DFT results

| Compound | Space group | Case | Method | Electron work function [eV] |
|---|---|---|---|---|
| ZrNiAl | P-62m | (10-10) surface, 11.9 Å film | GGA-PBE | 3.70 |
| B33 NiZr(010) | Cmcm, orthorhombic | 14.8 Å film | r2SCAN meta-GGA | 3.66 |